Simulation summary

[GW (G0W0@PBEsol)] Ti2N2O [Cmc2_1, No. 36]: calculated electronic band gap = 3.52 eV
[hybrid DFT (HSE06)] hexagonal Rb2GeF6 [P6_3mc, No. 186], Ba_Rb center (site 1 of 2), 1 out of 8: calculated largest spacing between adjacent energy levels near the Fermi level = 4.705 eV, calculated electronic gap between occupied and empty levels = 1.440 eV
[PET-OMat-S (machine-learned potential)] Au9Sn [C2/m, No. 12]: softest optical mode frequency at q = 0 (negative if unstable) = 27.33 1/cm
[DFT (r2SCAN)] NiPt [Pmc2_1, No. 26]: a-axis lattice constant = 3.775 Å, cell length b = 7.944 Å, unit cell dimension c = 5.284 Å
[DFT-PBEsol] Zr3Pt3ZnAl2, (010) film, thickness ≈ 12 Å, indexed as {10-10} in the underlying hexagonal cell, Pd substituted for the outermost Pt: mean density of states in a window of roughly ±0.2 eV centred on EF = 0.761 states/eV per atom
[DD-RSH-CAM] Sr3AsSb [Pmmn, No. 59]: calculated electronic band gap = 1.46 eV
[DFT (r2SCAN)] SnGe2SiO8 [P2/m, No. 10], neutral V_Ge center, 48 atoms/cell: total spin moment per cell = 4 μ_B, maximum local spin moment = 0.730 μ_B
[DFT (LDA)] KNaHg2Br6 [R-3, No. 148], neutral V_Br center, 40 atoms/cell: total spin moment per cell = 0.948 μ_B, maximum local spin moment = 0.266 μ_B
[hybrid DFT (HSE06)] Ca4Al3Si [Pmm2, No. 25], neutral V_Ca center (next to 5 Al and 2 Si), 32 atoms/cell: mean density of states in a window of roughly ±0.4 eV centred on EF = 0.461 states/eV per atom
[DFT-PBEsol] BeZnTe2 [Pmn2_1, No. 31]: elastic-constant Debye temperature TD = 268.8 K
[DFT (r2SCAN)] Hf6Fe5Co [Immm, No. 71]: heat of formation = -0.17 eV/atom
[hybrid DFT (HSE06)] Mg3Rh2PdIn3 [P-62m, No. 189], Ag_Rh center, 1 out of 6: mean density of states in a window of roughly ±0.4 eV centred on EF = 0.343 states/eV per atom
[r²SCAN+rVV10] TaMoSe3Te [Cm, No. 8]: V/N = 22.9 Å3/atom
[PBEsol+D3(BJ)] BaBi2O4 [R-3m], sheet, 1 layer (remark: doubtful: it includes the strain energy of another functional's geometry): heat of formation = -1.68 eV/atom
[hybrid DFT (HSE06)] VTe2 [P-3m1, No. 164], Pt_V center, 1 out of 9 (remark: doubtful: it includes the strain energy of another functional's geometry): substitution energy E_sub = 0.30 eV
[r²SCAN+rVV10] (110) Sc2NiAg surface [P4/mmm, No. 123], 6.7 Å thick film: E_vac − EF = 3.51 eV
[MACE-MPA-0 (machine-learned potential)] (101) α″-Fe8N surface, 16.5 Å thick film: E_surf = 2.43 J/m2
[DFT (r2SCAN)] (11-20) HfPd4Al3 surface [R-3m, No. 166], 8.8 Å thick film: E_surf = 1.38 J/m2
[DFT (r2SCAN)] (010) TaRh6Pt5 surface [Cmmm, No. 65], 17.4 Å thick film: mean nearest-neighbor separation = 2.680 Å, slab thickness d between the centres of the outermost atoms = 15.42 Å, minimum interatomic distance = 2.626 Å
[DFT (r2SCAN)] Y2AuP2O [C2/m, No. 12]: mean density of states in a window of roughly ±0.4 eV centred on EF = 0.084 states/eV per atom
[SevenNet-0 (machine-learned potential)] Ag3Cu [P4/nmm, No. 129]: second-order elastic constant C44 = 24.98 GPa, Poisson's ratio from the Hill-averaged bulk and shear moduli = 0.413, longitudinal wave velocity of the polycrystalline aggregate = 3.473 km s⁻¹, transverse sound velocity vt of the polycrystalline aggregate = 1.337 km s⁻¹, elastic-constant Debye temperature TD = 177.2 K
[optB86b-vdW+SOC] (100) NbNi8 surface [I4/mmm, No. 139], 3.7 Å thick film (remark: doubtful: it includes the strain energy of another functional's geometry): E_surf = 2.73 J/m2
[r²SCAN+rVV10] V4CrFe3 [P4/mmm, No. 123], neutral Vac_Cr center, 32-atom simulation cell, with respect to the elemental phases (remark: doubtful: it includes the strain energy of another functional's geometry): defect formation enthalpy ΔHf = 3.15 eV
[r²SCAN+rVV10] MnRh2Ga [Fm-3m, No. 225], Cu_Mn center, 1 out of 8: mean density of states in a window of roughly ±0.4 eV centred on EF = 0.558 states/eV per atom, electron spin polarization in an energy window around EF = 51.55 %, total spin moment per cell = 31.54 μ_B, maximum local spin moment = 3.848 μ_B